DFT results

HSE gives Ge3N4 (trigermanium tetranitride) (I-43d, no. 220) a volume of 11.2 Å³ per atom.
r²SCAN gives BaSbAs2 (C2/m, no. 12) a volume of 30.3 Å³ per atom.
MACE-MPA-0 (machine-learned potential) predicts that TiPt7 (I4/mmm, no. 139) has a volume of 15.4 Å³ per atom.
HSE gives Sr2NH (Fd-3m) a volume of 19.7 Å³ per atom.
optB88-vdW gives ZrTi3Ta2Ge4 (Amm2, no. 38) a volume of 17.0 Å³ per atom.
HSE gives Sc8BiSbTe6 (Fmm2, no. 42) a volume of 25.8 Å³ per atom.
GGA-PBEsol predicts that Ga3SiCP3 (Pm, no. 6) has a volume of 17.1 Å³ per atom.
r2SCAN+rVV10 predicts that Zr2AlN (R-3m, no. 166) has a volume of 16.3 Å³ per atom.
SevenNet-l3i5 (machine-learned potential) predicts that Zr4Zn3Al (P4/mmm, no. 123) has a volume of 18.8 Å³ per atom.
Stillinger-Weber (force field) gives CdHg2Zn2Se5 (Imm2, no. 44) a volume of 25.8 Å³ per atom.
PET-OMat-S (machine-learned potential) predicts that Mo2Mn3Co (R-3m, no. 166) has a volume of 12.2 Å³ per atom.
GGA-PBEsol gives SrRh2As2 (I4/mmm, no. 139) a volume of 19.3 Å³ per atom.
GGA-PBEsol gives VFeGa (I4mm, no. 107) a volume of 12.1 Å³ per atom.
r²SCAN gives Pt4In3Ga (Fmmm, no. 69) a volume of 17.0 Å³ per atom.
PET-MAD-S 1.6 (machine-learned potential) gives Mg2Sc2RhAg3 (I4/mmm, no. 139) a volume of 18.1 Å³ per atom.
r²SCAN predicts that Sr3CaAg8Al8 (I4mm, no. 107) has a volume of 21.7 Å³ per atom.
r2SCAN+D3(BJ) predicts that Ti2Sn3S6Se4 (C2/m, no. 12) has a volume of 23.0 Å³ per atom.
GGA-PBEsol predicts that Pb4SeTeS2 (Cmmm, no. 65) has a volume of 28.3 Å³ per atom.
PET-OMat-S (machine-learned potential) predicts that La4PtNi2Pd (Pmm2, no. 25) has a volume of 24.4 Å³ per atom.
GGA-PBEsol gives Pd6Au5Al (Immm) a volume of 15.5 Å³ per atom.
MACE-MPA-0 (machine-learned potential) predicts that Cd3SSeTe (Imm2, no. 44) has a volume of 30.8 Å³ per atom.
PET-MAD-S 1.6 (machine-learned potential) predicts that LaTiSb2 (P4/nmm, no. 129) has a volume of 26.9 Å³ per atom.
MACE-MPA-0 (machine-learned potential) predicts that TiCrMnAl (F-43m) has a volume of 13.5 Å³ per atom.
r²SCAN predicts that SrRuAgP (P4/nmm) has a volume of 21.8 Å³ per atom.